Relaxed structures from a DFT study of a free-standing (001) film of 12 cation layers cut from polar orthorhombic (Pca21) HfO2; polar axis c, bare, faces named by its polarization as cut

They can include metastable forms, forms that only their symmetry keeps from distorting, and reference structures, such as a clean host or a free molecule. Many lattices were held, and may come from another functional. Learned potentials proposed many of the starting structures, and made any amorphous part.

A film (24 Hf and 48 O atoms), relaxed in r2SCAN+rVV10:
72
Lattice="5.0147 0 0 0 5.2247 0 0 0 43.8" pbc="T T F"
O 0.422 0.527 6.999
O 4.596 3.14 6.999
Hf 0.924 2.144 8.02
Hf 4.094 4.756 8.02
O 2.574 0.846 8.819
O 2.444 3.459 8.819
O 5 0.987 9.47
O 0.018 3.599 9.47
Hf 3.526 2.249 10.27
Hf 1.492 4.862 10.27
O 2.074 1.362 11.319
O 2.945 3.975 11.318
O 4.57 2.178 12.05
O 0.448 4.791 12.049
Hf 1.047 1.301 13.094
Hf 3.971 3.913 13.093
O 2.473 2.592 13.974
O 2.545 5.205 13.974
O 4.984 0.077 14.502
O 0.034 2.69 14.502
Hf 3.561 1.368 15.382
Hf 1.457 3.98 15.382
O 2.065 0.496 16.424
O 2.954 3.109 16.423
O 4.571 1.3 17.161
O 0.446 3.912 17.16
Hf 1.056 0.429 18.201
Hf 3.961 3.042 18.201
O 2.474 1.721 19.083
O 2.543 4.333 19.084
O 0.036 1.817 19.609
O 4.981 4.43 19.609
Hf 3.564 0.497 20.491
Hf 1.453 3.11 20.491
O 2.956 2.243 21.529
O 2.061 4.855 21.53
O 4.568 0.43 22.271
O 0.448 3.043 22.27
Hf 3.96 2.176 23.309
Hf 1.056 4.788 23.309
O 2.473 0.856 24.191
O 2.542 3.469 24.191
O 0.035 0.953 24.717
O 4.98 3.565 24.717
Hf 1.452 2.245 25.599
Hf 3.562 4.858 25.599
O 2.953 1.376 26.639
O 2.063 3.988 26.64
O 0.444 2.18 27.377
O 4.57 4.793 27.377
Hf 3.962 1.31 28.418
Hf 1.052 3.922 28.418
O 2.54 2.6 29.299
O 2.474 5.213 29.299
O 0.036 0.087 29.826
O 4.978 2.699 29.826
Hf 1.461 1.378 30.707
Hf 3.552 3.991 30.707
O 2.952 0.501 31.751
O 2.062 3.113 31.751
O 0.433 1.32 32.481
O 4.579 3.932 32.482
Hf 3.996 0.433 33.531
Hf 1.016 3.045 33.531
O 2.522 1.695 34.33
O 2.49 4.307 34.33
O 4.948 1.837 34.981
O 0.064 4.449 34.982
Hf 1.584 0.538 35.781
Hf 3.428 3.151 35.781
O 2.085 2.156 36.801
O 2.927 4.768 36.801

A film (24 Hf and 48 O atoms), relaxed in r2SCAN+rVV10:
72
Lattice="5.0147 0 0 0 5.2247 0 0 0 45" pbc="T T F"
O 0.37 4.874 7.024
O 2.834 2.229 7.122
Hf 4.168 3.597 7.907
Hf 1.64 0.933 7.991
O 0.175 2.072 8.809
O 2.741 4.68 8.781
O 0.012 4.431 9.695
O 2.481 1.73 9.893
Hf 0.947 2.876 10.621
Hf 3.57 0.234 10.733
O 2.228 4.172 11.442
O 0.09 1.358 11.719
O 4.808 3.919 12.215
O 2.73 1.171 12.557
Hf 1.231 5.096 13.137
Hf 3.985 2.459 13.468
O 2.49 3.779 14.025
O 0.489 1.372 14.41
O 0.107 4.032 14.816
O 3.132 1.622 15.239
Hf 1.625 2.937 15.768
Hf 4.363 0.275 16.12
O 2.894 4.194 16.711
O 0.818 1.448 17.048
O 0.529 4.031 17.431
O 3.376 1.194 17.843
Hf 4.727 2.494 18.556
Hf 2.027 5.098 18.574
O 3.403 3.806 19.288
O 0.516 0.963 19.7
O 0.848 3.542 20.053
O 2.869 0.762 20.455
Hf 4.384 4.708 20.999
Hf 1.623 2.062 21.37
O 3.165 3.332 21.85
O 0.074 0.977 22.337
O 0.507 3.644 22.668
O 2.436 1.271 23.161
Hf 4.012 2.528 23.629
Hf 1.189 5.14 24.009
O 2.765 3.883 24.476
O 4.697 1.037 24.972
O 0.11 3.595 25.308
O 2.042 0.723 25.78
Hf 3.577 4.675 26.275
Hf 0.815 2.09 26.635
O 2.335 3.371 27.185
O 4.362 0.921 27.584
O 4.694 3.571 27.963
O 1.802 1.178 28.324
Hf 3.175 2.457 29.05
Hf 0.497 5.098 29.101
O 1.889 3.826 29.831
O 4.648 1.402 30.18
O 4.457 4.059 30.657
O 2.268 1.526 30.877
Hf 0.901 2.893 31.564
Hf 3.562 0.317 31.851
O 2.144 4.177 32.497
O 4.998 1.473 32.773
O 4.763 4.033 33.329
O 2.551 1.267 33.517
Hf 1.248 5.172 34.283
Hf 3.85 2.543 34.383
O 2.324 3.677 35.143
O 4.805 0.995 35.297
O 2.079 0.738 36.217
O 4.625 3.342 36.207
Hf 3.165 4.478 37.028
Hf 0.645 1.823 37.093
O 1.969 3.185 37.9
O 4.445 0.546 37.976

A film (24 Hf and 48 O atoms), relaxed in r2SCAN+rVV10:
72
Lattice="5.0147 0 0 0 5.2247 0 0 0 43.8" pbc="T T F"
O 0.424 0.432 6.983
O 4.594 3.045 6.982
Hf 0.923 2.051 8.002
Hf 4.094 4.663 8.002
O 2.574 0.752 8.803
O 2.443 3.364 8.803
O 5 0.895 9.453
O 0.018 3.507 9.452
Hf 3.526 2.156 10.253
Hf 1.492 4.769 10.253
O 2.077 1.267 11.304
O 2.941 3.879 11.303
O 4.573 2.089 12.032
O 0.444 4.702 12.031
Hf 1.047 1.21 13.077
Hf 3.971 3.822 13.077
O 2.473 2.501 13.959
O 2.545 5.113 13.959
O 0.034 2.599 14.485
O 4.984 5.212 14.486
Hf 3.561 1.277 15.367
Hf 1.456 3.889 15.367
O 2.067 0.403 16.41
O 2.951 3.016 16.409
O 4.574 1.211 17.144
O 0.443 3.823 17.143
Hf 1.056 0.337 18.186
Hf 3.961 2.949 18.186
O 2.474 1.628 19.07
O 2.542 4.241 19.07
O 0.035 1.724 19.594
O 4.982 4.337 19.594
Hf 3.563 0.403 20.478
Hf 1.453 3.016 20.478
O 2.952 2.144 21.519
O 2.065 4.756 21.519
O 4.572 0.336 22.256
O 0.444 2.949 22.255
Hf 3.961 2.076 23.297
Hf 1.056 4.688 23.297
O 2.474 0.754 24.181
O 2.542 3.367 24.181
O 0.035 0.851 24.704
O 4.982 3.463 24.704
Hf 1.454 2.141 25.589
Hf 3.563 4.754 25.589
O 2.946 1.264 26.633
O 2.071 3.876 26.634
O 0.438 2.077 27.363
O 4.578 4.689 27.364
Hf 3.964 1.199 28.409
Hf 1.052 3.811 28.409
O 2.54 2.487 29.291
O 2.477 5.099 29.291
O 4.98 2.585 29.817
O 0.037 5.198 29.817
Hf 1.465 1.263 30.699
Hf 3.552 3.875 30.699
O 2.951 0.381 31.748
O 2.066 2.993 31.749
O 0.427 1.203 32.469
O 4.589 3.815 32.469
Hf 4 0.289 33.528
Hf 1.017 2.902 33.528
O 2.561 1.639 34.313
O 2.456 4.252 34.313
O 0.064 1.605 34.999
O 4.954 4.217 34.999
Hf 1.587 0.243 35.778
Hf 3.431 2.855 35.778
O 2.89 1.28 36.817
O 2.129 3.893 36.818
